Simulation summary

With HSE06 hybrid DFT, we obtain for Al on W's site in a stack of orthorhombic Hf0.5Zr0.5O2 between W(001) electrodes with 6.0 more O per nm² (in the electrode's outer plane at interface 1, at a site bonded to 2 O + 6 W, 7.5×10¹³ per cm²) (remark: one site in one model) a qB(Al), the net Bader charge of 2.19 e.
Calculations on CsTe2O6 [Fd-3m] (structure optimized with r2SCAN) with GGA-PBEsol yield a Sharvin conductance per unit area through the (001) plane of 0.0489 ×10¹⁵ S/m², a Sharvin conductance per unit area through the (110) plane of 0.0531 ×10¹⁵ S/m² and a Sharvin conductance per unit area through the (111) plane of 0.0544 ×10¹⁵ S/m².
With r²SCAN+rVV10, we obtain for B-doped monoclinic Hf0.5Zr0.5O2 (P21/c) with B on 6.25% of cation sites and charge-compensating vacancies on 1.56% of O sites (fully relaxed, single Hf15Zr15B2O63 SQS) (remark: not checked against measurements) a Hill-averaged bulk modulus of 205 GPa and a modulus of rigidity (Hill average) of 90 GPa.
Calculations on oxygen vacancy in low-density amorphous InGaZnO4 (4.75 g/cm³) (168-atom supercell, sample 4, EF at the CBM, referenced to ½O2) with HSE06 (relaxed in HSE06) (remark: a learned potential made the glass; not checked against measurements; corrected for the glass's own relaxation) yield an E_f at the most stable site (q = 0) of 2.37 eV.
Calculations on C11b WSi2 (112)[1-10] symmetric tilt grain boundary containing interstitial O (solute concentration at the boundary of 1 atom/0.82 nm²) with RPBE (remark: not checked against measurements) yield a Rice-Wang change in work of separation per solute atom, solute at its most stable site on either fracture surface (negative if embrittling) of -2.92 eV.
With RPBE, we obtain for the asymmetric 21.8° grain boundary (1 -5 3)/(1 -17 5) (Σ21) in bcc W (remark: not checked against measurements) a γGB of 2.48 J m-2.
With scalar-relativistic r²SCAN, we obtain for a pair of neutral S and Cl atoms in vacuum (lowest-energy state found, μ > 0 for Cl(δ+) polarity) a μ(R = 1 Å) of 1.09 D, a μ(R = 1.1 Å) of 1.15 D, a μ(R = 1.2 Å) of 1.19 D, a μ(R = 1.3 Å) of 1.20 D, a μ(R = 1.4 Å) of 1.17 D and a μ(R = 1.5 Å) of 1.09 D.
With PBE0-D3(BJ), we obtain for the gas-phase reaction InBr3 + HF → InFBr2 + HBr (remark: not checked against measurements) a ΔH_rxn at 298 K of 78.5 kJ/mol and a reaction entropy ΔSr (298 K, 1 bar) of 17 J/(mol K).
With B2GP-PLYP-D3(BJ)//ωB97X-D3(BJ), we obtain for the gas-phase dissociative ionization e⁻ + TiF4(OMe2) → TiF4⁺ + Me2O + 2 e⁻ (remark: not checked against measurements) a thermochemical threshold at 0 K of 15.08 eV.
Calculations on a Ga atom (bonded to 5 O; 3.36 Å from the defect) at interstitial H (charge -1; as H on metal; nearest metals Ga at 1.5 Å, Zn at 1.7 Å, Ga at 2.9 Å, Ga at 3.3 Å and Ga at 3.4 Å) in non-crystalline In–Ga–Zn oxide with [In]:[Ga]:[Zn] = 1:4:1 with LAK on r²SCAN geometries (remark: such values missed their lab check; a learned potential made the glass; usually not the lowest form at this charge) yield a ⁷¹Ga quadrupole coupling C_Q (eQV_zz/h) of 11.9 MHz.
With scalar-relativistic r²SCAN, we obtain for a pair of neutral Si and Bi atoms in vacuum (for the lowest-energy unrestricted determinant found) a Nα − Nβ at R = 0.25 Å of 3, a Nα − Nβ at R = 0.3 Å of 3, a Nα − Nβ at R = 0.35 Å of 3, a Nα − Nβ at R = 0.4 Å of 3, a Nα − Nβ at R = 0.45 Å of 3 and a Nα − Nβ at R = 0.5 Å of 3.
With r²SCAN+rVV10, we obtain for the etch step (*O)3SiF + H2O(g) + H2O(g) → (*O)2SiF(OH) + *OH + H2O(g) (H2O breaking the Si-O back bond, with a second H2O as the proton's relay) on amorphous SiO2 with 4.1 OH per nm² (at the Si that starts bonded to F at 1.58, O at 1.60, O at 1.61 and O at 1.63 Å, whose 1.61 Å bond breaks, 1.45 nm² cell) (remark: this method missed its lab check on barriers; a higher saddle may lie on the way; one patch of a glass that a learned potential made; one site of one small amorphous model; other bonds change too; the reference surface relaxed to a lower form; the surface is metastable, as it has a lower form) an E_act (adsorbed reactants → TS) of 0.85 eV, a ΔE‡ measured from the separated reactants of -0.42 eV and a reverse barrier from the adsorbed products of 1.48 eV.
Calculations on polar orthorhombic (Pca21) ZrO2 with Ge on 6.25% of the cation sites ((111) film, +2% biaxial strain, one Zr30Ge2O64 SQS, lowest-barrier unconstrained switching path found, 32 f.u.) with GGA-PBEsol (remark: not checked against measurements; the polar phase is strongly distorted; the path passes a structure below both polar states) yield a polarization switching barrier of 2.2 meV per formula unit.
With LAK on r²SCAN geometries, we obtain for an O atom (bonded to 3 In at 2.06 to 2.17 Å) in amorphous In-Ga-Zn oxide (In:Ga:Zn = 4:1:1) (defect-free, quenched sample 2) (remark: such values missed their lab check; a learned potential made the glass) an oxygen-17 quadrupolar coupling C_Q of 4.49 MHz.
Calculations on one NH3 molecule on free-standing monolayer h-BN with a six-atom hole (one ring) whose 6 rim atoms each carry one H with HSE06-D3(BJ) on r²SCAN+rVV10 geometries (remark: r2SCAN+rVV10 missed its lab check on the few such cases measured; the molecule can also react with the sheet) yield a physical adsorption energy (negative = energetically favorable) of -0.208 eV.
Calculations on gaseous SiH3(CF3) (name: (trifluoromethyl)silane) with PBE0-D3(BJ)//ωB97X-D3(BJ) (remark: this method's mean absolute error is over its lab check's limit; the ion is at best metastable) yield an adiabatic electron affinity (AEA) of -0.36 eV.